1. bare monoclinic HfO2(001), surface Hf atom (bonded to 6 O; 0.8 Å below the adsorbate-free surface's top heavy atom) beside intact adsorbed H2O2, coverage 0.95 per nm²: HSE06 ΔSCF on r2SCAN+rVV10 geometries (remark: its lab check passed, but had no case like this; the surface is metastable, as it has a lower form; at best metastable, as a reacted form is lower; a bond of the surface opens; less sure for a transition metal in a compound) core-level Hf 4f7/2 binding-energy shift (relative to the substrate's own line) -0.09 eV